Simulation summary

With rev-vdW-DF2, we obtain for W2O3I2Br2 (space group P1) a ΔH_mix relative to W₂O₃I₄ (C2/m) and W₂O₃Br₄ (C2/m) of -1.463 meV atom⁻¹.